Simulation summary

At the PBEsol level, TaNbCN [No. 156] (4/4 superlattice) shows a density of states N(E) averaged over approximately E_F ± 0.4 eV of 0.352 states/eV per atom. According to PBEsol, ZrNiGe half-Heusler has a hole effective mass (harmonic mean over directions) of 0.597 m_0, a Hill-averaged shear modulus G_H of 86.57 GPa, a polycrystalline Young's modulus (Hill) of 218.3 GPa, a stiffness matrix element C11 of 269.4 GPa, a stiffness matrix element C12 of 93.43 GPa and a stiffness matrix element C44 of 85.64 GPa. According to PBE, Li2MgAg [P4/mmm] (1 + 1 superlattice) has a density of states N(E) averaged over approximately E_F ± 0.4 eV of 0.350 states/eV per atom, a Hill-averaged shear modulus G_H of 14.81 GPa, a polycrystalline Young's modulus (Hill) of 38.66 GPa and a Poisson's ratio from the Hill-averaged bulk and shear moduli of 0.306. At the PET-OMAD-S (machine-learned potential) level, Zr2TaNbN4 [P21/m] (2 + 2 superlattice) shows a Hill-averaged shear modulus G_H of 149.4 GPa, a polycrystalline Young's modulus (Hill) of 377.6 GPa, a Poisson's ratio from the Hill-averaged bulk and shear moduli of 0.264, a polycrystalline longitudinal elastic wave velocity v_l of 6.949 km/s, a transverse elastic wave velocity in the polycrystal of 3.936 km/s and a Θ_D (elastic) of 585.5 K. According to PBEsol, K2TlInO2Se2 [Pmm2] (1 + 1 superlattice) has a formation energy per atom of -0.89 eV/atom. Experiment gives Au0.5Pt0.5 (alloy) a band gap of 0 eV (metallic, no gap). At the PBE level, PtAu [No. 123] (3/3 superlattice) shows a calculated band-gap energy of 0.00 eV. At the r2SCAN+rVV10 level, Ni2SeS [No. 187] (3/3 superlattice) (remark: doubtful: it includes the strain energy of another functional's geometry) shows a formation energy per atom of -0.34 eV/atom. According to PET-MAD-S 1.6+D3(BJ) (machine-learned potential), In4P2SbAs [P-4m2] (2 + 2 superlattice) has a formation energy per atom of -0.29 eV/atom. According to PBE, HfMoN2 [P-6m2] has a cell parameter a of 3.005 Å, a c-axis lattice parameter of 5.561 Å, a mass per unit volume of 11.55 g/cm3, an avg. NN distance r_NN of 2.203 Å and a mean bond length at the Mo site for 6-fold coordination of 2.182 Å. At the PBE level, Si4C2SnGe [No. 6] (2/2 superlattice) shows a mean bond length at the Ge site for 3-fold coordination of 2.112 Å and a mean bond length at the Sn site for 3-fold coordination of 2.220 Å. At the PET-OMat-S (machine-learned potential) level, Pt2NiPdGe4 [No. 6] (2/2 superlattice) shows a cell volume per atom of 16.0 Å³ per atom. Measurements on SrTiO3 (Pm-3m) find a band gap of 3.2 eV (298 K). According to PBE0+D3(BJ), tausonite (strontium titanium trioxide) has a calculated band-gap energy of 4.10 eV. According to r2SCAN, TaMoW6 [No. 166] (1/1 superlattice) has a density of states N(E) averaged over approximately E_F ± 0.4 eV of 0.403 states/eV per atom. At the AM05 level, HfTiSi2O8 [No. 65] (1/1 superlattice) shows a hole effective mass (harmonic mean over directions) of 1.781 m_0. At the PBE level, TiNbC [No. 156] shows a density of states N(E) averaged over approximately E_F ± 0.4 eV of 0.803 states/eV per atom. At the PBE+D3 level, a two-dimensional (2D) nanosheet of GaTe (gallium monotelluride) (2L, θ = 180°, Te atop Te) shows an electron affinity (EA) of 3.89 eV.